rev-vdW-DF2 predicts that CH3CH2I(ads) on CH2CHCH2-precovered Ir(111) with a CH2CHCH2 areal density of 2.9 × 10^14 cm⁻² (1.03 nm² cell) (remark: this method missed its lab check on clean surfaces) has a chemisorption or physisorption energy (negative if bound) of -0.82 eV and an E_ads − E_ads(clean surface), positive if weaker of 0.35 eV.

optB88-vdW//rev-vdW-DF2 predicts that chd adsorbed on Ru(0001) precovered with 1.3 cod per nm² (1.59 nm² cell, chd: 1,3-cyclohexadiene, cod: 1,5-cyclooctadiene) (remark: the same calculation in rev-vdW-DF2 missed its lab check on clean surfaces; an adsorbed state may be short-lived) has a chemisorption or physisorption energy (negative if bound) of -1.94 eV.

rev-vdW-DF2//r2SCAN+rVV10 gives SiMe4 adsorbed on a free monolayer of WS2 (coverage 0.72 per nm², intact) (remark: not checked against measurements) an E_slab+ads − E_slab − E_ads,free of -0.34 eV.

rev-vdW-DF2 predicts that CH4 adsorbed on Ru/Si-terminated CsCl-type RuSi(110) precovered with 8.2 CH3 per nm² (0.97 nm² cell) (remark: this method missed its lab check on clean surfaces; the surface itself rearranges) has a chemisorption or physisorption energy (negative if bound) of -0.14 eV and an E_ads − E_ads(clean surface), positive if weaker of -0.02 eV.

RPBE//rev-vdW-DF2 predicts that AlH3(N(CH3)3) adsorbed on Al/Ni-terminated NiAl(110) precovered with 3.7 (Cp) per nm² (1.64 nm² cell) (remark: the same calculation in rev-vdW-DF2 missed its lab check on clean surfaces; the layer rearranges into a higher form than its reference, and a lower one may exist) has a chemisorption or physisorption energy (negative if bound) of 0.13 eV.

optB88-vdW//rev-vdW-DF2 predicts that Co(CO)3(NO) on Al/Co-terminated CoAl(110) with 2.2 preadsorbed CH3CH(CH2)CH3 per nm² (0.91 nm² cell) (remark: the same calculation in rev-vdW-DF2 missed its lab check on clean surfaces; an adsorbed state may be short-lived; it may split as it lands) has a chemisorption or physisorption energy (negative if bound) of -2.97 eV.

RPBE//rev-vdW-DF2 predicts that adsorbed W(CH3)6 on tetragonal WSi2(112) (Si termination, 6.4 Cl/nm² preadsorbed) (1.24 nm² cell) (remark: the same calculation in rev-vdW-DF2 missed its lab check on clean surfaces; the surface itself rearranges; an adsorbed state may be short-lived; only a state on top of the layer, and a chemisorbed one may have been missed; the layer has a lower arrangement that the search missed; may include a further rebuilding of the surface) has a chemisorption or physisorption energy (negative if bound) of 0.28 eV.

RPBE//rev-vdW-DF2 gives Sc(MeCp)3 adsorbed on Al/Sc-terminated Al3Sc(111) precovered with 3.4 C2H5 per nm² (2.03 nm² cell) (remark: the same calculation in rev-vdW-DF2 missed its lab check on clean surfaces; the surface itself rearranges; the layer rearranges into a higher form than its reference, and a lower one may exist) a chemisorption or physisorption energy (negative if bound) of 1.49 eV and an E_ads − E_ads(clean surface), positive if weaker of 1.62 eV.

r2SCAN+rVV10//rev-vdW-DF2 gives atomic I adsorbed on Si-terminated IrSi(011) (axes b < a < c) precovered with 19.1 Ir per nm² (1.57 nm² cell) (remark: the same calculation in rev-vdW-DF2 missed its lab check on clean surfaces; the surface itself rearranges) a chemisorption or physisorption energy (negative if bound) of -3.24 eV and an E_ads − E_ads(clean surface), positive if weaker of -0.57 eV.

HSE06-D3//r2SCAN+rVV10 predicts that AlN(10-10) with one NH2 on each top Al and one H on each top N, with adsorbed MoO2Cl2 (coverage 1.08 per nm², intact) (remark: not checked against measurements) has an E_slab+ads − E_slab − E_ads,free of -1.83 eV.

ωB97M-V//r2SCAN+rVV10 predicts that EtOH adsorbed on Ge(110), with one H on each top Ge atom (coverage 0.74 per nm², intact) (remark: not checked against measurements) has an E_slab+ads − E_slab − E_ads,free of -0.28 eV.

rev-vdW-DF2//r2SCAN+rVV10 gives Hf(OtBu)4 adsorbed on Si0.5Ge0.5(100)-(2×1), with one H on each dimer atom (coverage 0.41 per nm², intact) (remark: not checked against measurements; one random arrangement of the alloy) an E_slab+ads − E_slab − E_ads,free of -0.63 eV.

RPBE//rev-vdW-DF2 gives Mo((CH3)3CN)2(N(CH3)2)2 adsorbed on Mo(110) precovered with 24.0 B per nm² (1.75 nm² cell) (remark: the same calculation in rev-vdW-DF2 missed its lab check on clean surfaces; the search may have missed a lower arrangement of the layer) a chemisorption or physisorption energy (negative if bound) of -0.62 eV and an E_ads − E_ads(clean surface), positive if weaker of -0.18 eV.

RPBE-D3//r2SCAN+rVV10 predicts that hydroxylated monoclinic HfO2(001) (7.6 bridging OH per nm²) with adsorbed SF6 (coverage 0.95 per nm², intact) (remark: not checked against measurements) has an E_slab+ads − E_slab − E_ads,free of -0.24 eV.

r2SCAN+rVV10 predicts that OH adsorbed at the bare (100) facet of TaC (coverage 0.78 per nm², intact) (remark: this method missed its lab check) has an E_slab+ads − E_slab − E_ads,free of -4.12 eV.

r2SCAN+rVV10//rev-vdW-DF2 predicts that atomic I on Si-terminated Mo3Si(110) with 11.8 Si per nm² preadsorbed (1.35 nm² cell) (remark: the same calculation in rev-vdW-DF2 missed its lab check on clean surfaces; the surface itself rearranges) has a chemisorption or physisorption energy (negative if bound) of -2.60 eV and an E_ads − E_ads(clean surface), positive if weaker of -0.04 eV.

optB88-vdW//rev-vdW-DF2 gives SiCl4 on Co/Si-terminated CoSi(100) with 0.6 iPr-dad nm⁻² preadsorbed (1.56 nm² cell, iPr-dad: 1,4-diisopropyl-1,4-diazabutadiene) (remark: the same calculation in rev-vdW-DF2 missed its lab check on clean surfaces) a chemisorption or physisorption energy (negative if bound) of -0.82 eV.

optB88-vdW//rev-vdW-DF2 gives HF adsorbed on Si-terminated TaSi2(10-12) precovered with 15.7 F per nm² (1.53 nm² cell) (remark: the same calculation in rev-vdW-DF2 missed its lab check on clean surfaces; the surface itself rearranges; the layer rearranges into a lower form than its reference; the layer has a lower arrangement that the search missed; the search may have missed a lower arrangement of the layer; may include a further rebuilding of the surface) a chemisorption or physisorption energy (negative if bound) of -0.29 eV and an E_ads − E_ads(clean surface), positive if weaker of -0.05 eV.

r2SCAN+rVV10 predicts that XeF2 adsorbed on bare GaN(10-10) (coverage 1.01 per nm², intact) (remark: not checked against measurements; at best metastable, as a reacted form is lower in r2SCAN+rVV10) has an E_slab+ads − E_slab − E_ads,free of -1.06 eV.

r2SCAN+rVV10//rev-vdW-DF2 gives Si2Cl6 adsorbed on Ni/Si-terminated NiSi(111) precovered with 1.7 CH2CHCH2 per nm² (1.16 nm² cell) (remark: the same calculation in rev-vdW-DF2 missed its lab check on clean surfaces) a chemisorption or physisorption energy (negative if bound) of -0.66 eV and an E_ads − E_ads(clean surface), positive if weaker of -0.09 eV.

RPBE-D3//r2SCAN+rVV10 predicts that HBr adsorbed on zinc-blende ZnS(110), with one H2S for each top Zn, a third of them split into SH and H (coverage 0.82 per nm², intact) (remark: not checked against measurements; at best metastable, as a reacted form is lower in r2SCAN+rVV10) has an E_slab+ads − E_slab − E_ads,free of -0.37 eV.

r2SCAN+rVV10//rev-vdW-DF2 gives the cyclo-CH(SiH3)CHCHCHCH adsorption structure on Ti5Si3(0001) with Si/Ti surface termination (remark: the same calculation in rev-vdW-DF2 missed its lab check; run without spin, with rev-vdW-DF2's change with spin added; the program warned about an electronic state; some starts fell apart, so it may be short-lived) a chemisorption or physisorption energy (negative if bound) of -2.84 eV and a formation energy (gas-phase references: SiH4, CH4, H2) of 3.92 eV.

r2SCAN+rVV10 gives W(CO)6 adsorbed on an α-cristobalite SiO2(101) slab carrying 4.9 F per nm² (coverage 0.61 per nm², intact) (remark: not checked against measurements) an E_slab+ads − E_slab − E_ads,free of -0.53 eV.

RPBE//rev-vdW-DF2 predicts that Si3H8 on nickel-terminated δ-Ni2Si(100) (axes b < a < c) with a pre-existing silicon coverage of 13.4 atoms per nm² (1.05 nm² cell) (remark: the same calculation in rev-vdW-DF2 missed its lab check on clean surfaces) has a chemisorption or physisorption energy (negative if bound) of 0.34 eV.